{"formula": "a-Ga-Zn-O (cation ratio Ga:Zn = 2:1)", "case": "Ga atom (bonded to 5 O; to 4 O without the defect; 2.53 Å from the defect) at an O vacancy with one H 4.1 Å away (charge -1; as H on metal; the missing O was bonded to 2 Ga and 1 Zn; the metals nearest to the vacant site are Zn at 1.3 Å, Ga at 1.4 Å, Ga at 2.5 Å, Ga at 3.3 Å and Ga at 3.7 Å)", "xc": "DFT (r2SCAN)", "remark": "not checked against measurements; a learned potential made the glass; metals trap two of the electrons; includes a lasting rearrangement of the glass; without the cell's charged background, about 0.2 eV higher per unit of positive charge; with the core hole its sign may differ", "initial-state contribution to the Ga 1s binding energy shift from the average over Ga atoms in the defect-free film [eV]": -0.53, "Ga 1s BE shift (initial state only, same atom, defective minus pristine) [eV]": -0.49}